[PBEsol] La3RuIn (space group R3c, No. 161), point defect Mg(In), site fraction 1/6: substitutional energy = 1.11 eV
[HSE12] Ti4MoCo3(110) (space group P4/mmm, No. 123), film thickness 6.4 Å: calculated band-gap energy = 0.00 eV
[r2SCAN+D3(BJ)-ATM] Cs2PtCl2Br2 (space group Pmm2), neutral Br vacancy, 28-atom cell: M_tot per cell = 1 μB, largest single-site spin moment (m_max) = 0.549 μB
[HISS] MgZn4Se4Te (space group Cm), (010) surface, 6.1 Å film: electron affinity χ = 3.19 eV
[PBEsol] MnFe2Ni3 (space group C2/m), (100) surface, 3.7 Å film: N(E) within ~0.2 eV of E_F = 1.362 states/eV per atom, degree of spin polarisation around E_F = -50.39 %, largest single-site spin moment (m_max) = 2.859 μB
[HISS] In5Ga3As8 (space group P3m1, No. 156): calculated maximum bandgap in the neighbourhood of the Fermi energy = 0.744 eV, calculated energy of the lowest unoccupied state relative to the highest occupied state = 0.744 eV
[MS0] In6Se3S2 (space group C2/m, No. 12), point defect V(In)^0 (next to 3 S), periodic cell with 33 atoms (remark: doubtful): N(E) within ~0.4 eV of E_F = 0.168 states/eV per atom
[r2SCAN] Pd3Sn (space group I4/mmm), neutral Sn vacancy, 32-atom cell, Pd-rich: formation energy E_f = 1.02 eV
[OFR2] hexagonal GdInO3: largest single-site spin moment (m_max) = 6.645 μB
[PBEsol] ScMnGe (space group I4/mmm), (001) surface, 6.7 Å film: electron work function = 3.32 eV
[HSE06] NaScIn2Cl6 (space group R3, No. 146), point defect Mg(In) (site 2 of 2), site fraction 1/8: calculated maximum bandgap in the neighbourhood of the Fermi energy = 3.689 eV, calculated energy of the lowest unoccupied state relative to the highest occupied state = 0.138 eV, M_tot per cell = 1 μB, largest single-site spin moment (m_max) = 0.226 μB
[AM05] MgCd3S2Se2(11-20) (space group R3m, No. 160), film thickness 4.2 Å (remark: doubtful: it includes the strain energy of another functional's geometry): surface energy = 0.34 J/m2
[HSE06] Ca2VMnO7 (space group Cm), neutral O vacancy (site 4 of 5), 33-atom cell, from the pure elements: formation energy E_f = 0.89 eV
[PET-MAD-S 1.6 (machine-learned potential)] Ga2S2Te (space group I41md): elastic stiffness coefficient c44 = 23.69 GPa, ν_VRH = 0.209, polycrystalline P-wave velocity = 3.816 km s⁻¹, transverse sound velocity v_t of the polycrystalline aggregate = 2.314 km s⁻¹, elastic Debye temperature θ_D = 257.4 K
[PBEsol] PdCu(11-20) (space group R-3m, No. 166), film thickness 9.4 Å: electron work function = 4.70 eV
[r2SCAN] GaAl4P2As3 (space group Imm2, No. 44), point defect V(P)^0 (next to 4 Al), 30-atom cell, chemical potentials of the pure elements: formation energy E_f = 4.68 eV
[OFR2] V6CrRu (space group P4/mmm): N(E) within ~0.4 eV of E_F = 1.086 states/eV per atom
[optB88-vdW] Mg2ScSbO6 (space group R3, No. 146), point defect Sc(i)^0, periodic cell with 40 atoms (remark: doubtful): calculated maximum bandgap in the neighbourhood of the Fermi energy = 1.826 eV
[HSE06] europium orthochromite (EuCrO3), (100) surface, film thickness 8.1 Å (remark: not the ground state): magnetic moment = 1.80 μB per atom
[HSE06] Cd3Zn3S4Se2 (space group P-4m2, No. 115), point defect V(Zn)^0 (next to 4 S), periodic cell with 24 atoms (remark: doubtful: the moment doesn't fit the electron count, so bands are partly filled on this k-mesh): calculated maximum bandgap in the neighbourhood of the Fermi energy = 1.811 eV, calculated energy of the lowest unoccupied state relative to the highest occupied state = 0.000 eV, M_tot per cell = 1 μB, largest single-site spin moment (m_max) = 0.237 μB
[r2SCAN+rVV10+SOC] YRh3P (space group I4mm, No. 107), point defect P(i)^0, 25-atom cell, chemical potentials of the pure elements (remark: doubtful: it includes the strain energy of another functional's geometry): formation energy E_f = 0.23 eV
[PBEsol] Rb4KI5 (space group I4/mmm, No. 139): V/N = 47.5 A^3/atom
[HSE03] YRu2CP (space group Cmcm), (100) surface, 7.5 Å film (remark: doubtful: it includes the strain energy of another functional's geometry): surface energy = 2.23 J/m2
[PBEsol] MgZn2WO6 (space group R3, No. 146), point defect V(Mg)^0, periodic cell with 40 atoms: average nearest-neighbor outward relaxation at the defect site = 0.133 Å, greatest distance moved by any host atom = 0.794 Å
[mBEEF] BaAg2VSe4 (space group I222, No. 23) (remark: doubtful: it includes the strain energy of another functional's geometry): formation energy per atom = -0.86 eV/atom
[HSE06] Sc3Pt3CuGe2 (space group P-62m, No. 189): N(E) within ~0.2 eV of E_F = 0.358 states/eV per atom
[r2SCAN] Ru5Ir (space group P-62m, No. 189): N(E) within ~0.4 eV of E_F = 0.795 states/eV per atom
[r2SCAN+D3(BJ)] Sn3PtS6Se2 (space group P3m1, No. 156), point defect P(Se) (next to 3 Pt), site fraction 1/6: M_tot per cell = 1 μB, largest single-site spin moment (m_max) = 0.267 μB
[r2SCAN+rVV10] FePSe (space group P21/c, No. 14), point defect Si(P), site fraction 1/12 (remark: doubtful: it includes the strain energy of another functional's geometry): substitutional energy = 1.07 eV
[optPBE-vdW] Y2Cu3GaGe4 (space group C222, No. 21), point defect Ag(Cu) (4-fold site), site fraction 1/9 (remark: doubtful: it includes the strain energy of another functional's geometry): substitutional energy = 0.32 eV
[PBEsol] Ga5Al7 (space group C2/m, No. 12): V/N = 16.7 A^3/atom
[r2SCAN] FeB4(010) (space group Pnnm, No. 58), film thickness 7.9 Å (remark: doubtful): electron work function = 5.73 eV